DFT results

1. In₆SnBi₄ intermetallic (#187): r2SCAN+rVV10 perceptual lightness L* 90, redness (a*) 0.00, CIELAB b* -2, CIELAB chroma C* 2